DFT results

Task: estimate the ωB97X-D3(BJ) result for gaseous WCl5(C2H4)⁻ (triplet, anion of: pentachloro(ethylene)tungsten).
Answer: ZPE 1.653 eV

Q: What does r²SCAN ΔSCF on r²SCAN+rVV10 geometries give for a C atom (bonded to 3 H and Al) of intact adsorbed AlMe2Cl on bare Rh(111) (coverage 1.01 per nm²) (remark: its lab check passed, but had no case like this; partly dissociated, with a bond stretched by over 18%; at best metastable, as a reacted form is lower)?
A: The EB(C 1s) (EF = 0, calibrated to one experimental line) is 282.99 eV.

Task: estimate the r2SCAN result for an In atom (neighbours O at 2.08, 2.09, 2.11, 2.22 and 2.34 Å; nearest metal Ga at 3.13 Å; 2.48 Å from the defect) at an O vacancy (charge +1; the missing O was bonded to 3 In and 1 Zn; nearest metals Zn at 1.8 Å, In at 2.2 Å, In at 2.3 Å, In at 2.5 Å and In at 3.6 Å) in amorphous In-Ga-Zn oxide (In:Ga:Zn = 5:1:3) (remark: a learned potential made the glass; it may ionize in a larger cell; this form is never the stable one in HSE06).
Answer: site-projected s spin magnetisation (PAW sphere) 0.004 electrons, p spin population ρp inside the atom's PAW sphere 0.000 electrons and nd↑ − nd↓ in the atom's PAW sphere 0.001 electrons

Q: What does transition-state theory on r²SCAN+rVV10 give for the reaction Mo(MeCp)(CO)2(NO) → O* + C8H7MoNO2* (Mo(MeCp)(CO)2(NO) = dicarbonyl(methylcyclopentadienyl)(nitrosyl)molybdenum) at a full inhibitor layer of acetylacetone (enol) (bound by Hacac → C5H7O2* + ½ H2; 3.3 per nm²), less one molecule per cell, on bare Mo(110) (1.54 nm² cell, gas at 10 Pa) (remark: not checked against measurements; a spectator ligand has slipped on or left its metal; from a constrained structure, not a true saddle; with estimated vibrations)?
A: The log10 of the prefactor of the reaction from the adsorbed state in s⁻¹ at 250 °C is 13.1 and the base-10 logarithm of the unimolecular rate constant from the adsorbed state in s⁻¹ at 250 °C is 12.7.

Q: What does ωB97M-V with measured sublimation enthalpies and rev-vdW-DF2's formation energy of the solid give for the reaction Sc(Me-amd)3(g) + 3 Al(CH3)3(g) → Al3Sc(s) + 3 CH3CHNCH3(g) + 9/2 C2H4(g) + 3 HCN(g) + 6 H2(g) (Me-amd: N,N'-dimethylacetamidinate) (remark: this method missed its lab check)?
A: The reaction enthalpy at 298 K is 11.97 eV.

Q: What does r2SCAN give for the Rh(111)/RuSi(110) interface (fcc/CsCl structure) (layers bottom-up, 15:8 surface cells, max. strain 1.1%, close-packed directions parallel) (remark: this method missed its lab check; an idealized interface; it has moments that may be an artifact)?
A: The Wad of the Rh/RuSi interface with Rh below is 3.88 J m⁻².

Q: What does a mean-field microkinetic model on optB88-vdW//rev-vdW-DF2 (worse than guessing on published processes) give for thermal ALD of NiSi on Ni/Si-terminated NiSi(111) using Ni(CO)4, Si2Cl6 and H2 in sequence (doses: 10 Pa for 2 s then 100 Pa for 10 s then 100 Pa for 10 s, with 5 s purges) (remark: this model missed its lab check; growth from the precursor alone may be false; the model has no sink for the precursor's carbon, so any that stays limits growth; unlimited, CVD-like growth from an endless supply of gas, off the film's composition, with solid C favoured)?
A: The net GPC (Ni, 300 °C) is 0.95 atoms/nm², the net GPC (Si, 300 °C) is 0.00 atoms/nm², the net GPC (Ni, 400 °C) is 25 atoms/nm² and the net GPC (Si, 400 °C) is 0.00 atoms/nm².

Q: What does r2SCAN give for an O atom (bonded to 1 In and 3 Zn; 2.59 Å from the defect) at interstitial H (charge +1; as a hydroxyl; nearest metals Zn at 2.5 Å, Zn at 2.6 Å, In at 2.6 Å, In at 2.6 Å and Zn at 2.8 Å) in amorphous In-Zn oxide (In:Zn = 1:2) (remark: such values missed their lab check; a learned potential made the glass)?
A: The C_Q (e²qQ/h) of ¹⁷O is 2.16 MHz and the EFG asymmetry parameter η is 0.82.

Task: estimate the r²SCAN + spin-orbit coupling result for Cr3Si-type Mo3Sn (DFT-r2SCAN optimised crystal structure).
Answer: resistivity–mean free path product, constant-λ approximation 10.0 ×10⁻¹⁶ Ω m²

Q: What does LDA on rescaled PBEsol geometries give for the (335) surface of Ir (space group Fm-3m) (unreconstructed, vicinal to (111)) (remark: not checked against measurements)?
A: The workfunction is 5.73 eV.
In experiments on Ir (fcc, Fm-3m), the work function is 5.3 eV (polycrystal).

Task: estimate the RPBE//r²SCAN+rVV10 result for the reaction MoF6 → MoF5* + F* on Ru(0001), with a quarter layer of O in hcp hollows (2×2) (1.01 nm² cell) (remark: r2SCAN+rVV10 missed its lab check on barriers).
Answer: activation energy from the adsorbed state 0.02 eV and apparent activation energy relative to the separated reactants 0.93 eV

Q: What does r2SCAN give for polar orthorhombic (Pca21) HfO2 with Al on 6.25% of the cation sites, Ti on 3.12% of the cation sites and compensating vacancies on 1.56% of the O sites (stress-free, one quasi-random Hf29Al2TiO63 cell) (remark: not checked against measurements; uncertain, as one strain is very soft)?
A: The bulk modulus K (VRH) is 181 GPa and the G_VRH is 83 GPa.

Task: estimate the optB88-vdW//rev-vdW-DF2 result for an adlayer of EtCp on Al-terminated RuAl(100) (surface cell area 1.07 nm²) (remark: not checked against measurements).
Answer: mean reaction energy per adsorbate for forming the adlayer from CH4(g) and H2(g), at 0.9 nm⁻² 5.67 eV, mean reaction energy per adsorbate for forming the adlayer from CH4(g) and H2(g), at 1.9 nm⁻² 5.60 eV, mean reaction energy per adsorbate for forming the adlayer from CH4(g) and H2(g), at 2.8 nm⁻² 5.59 eV and mean reaction energy per adsorbate for forming the adlayer from CH4(g) and H2(g), at 3.7 nm⁻² 5.94 eV

Task: estimate the scalar-relativistic LDA result for the aluminum–technetium neutral-atom pair in isolation (lowest electronic state found, relative to the separated-atom limit) (remark: not checked against measurements).
Answer: interatomic potential at 1.8 Å -0.711 eV, interatomic potential at 2 Å -2.528 eV and interatomic potential at 2.2 Å -3.120 eV

Task: estimate the r2SCAN result for the P–N complex (P_Si–N_C) in 4H-SiC (space group P63mc) (polytype 4H, defect charge 0, positions: C (4-fold Si coordination, 1.88-1.90 Å) and Si (4-fold C coordination, 1.88-1.89 Å)) (remark: such values missed their lab check).
Answer: C 1s core-electron binding energy shift ΔCEBE referenced to defect-free bulk (initial-state model, mean of 2 atoms at a distance of 4.1 Å from the defect centre) -0.08 eV, C 1s XPS binding energy shift from the pristine host (initial-state approximation, one atom 4.3 Å away from the defect center) -0.09 eV and C 1s XPS binding energy shift from the pristine host (initial-state approximation, one atom 5.3 Å away from the defect center) -0.17 eV

Task: estimate the LAK on r²SCAN geometries result for an O atom (bonded to 2 In and 1 Ga at 1.86 to 2.14 Å) in amorphous mixed oxide of indium, gallium and zinc in the atomic proportions 3:1:2 (undefected host, quenched structure no. 5) (remark: such values missed their lab check; a learned potential made the glass).
Answer: C_Q (e²qQ/h) of ¹⁷O 5.14 MHz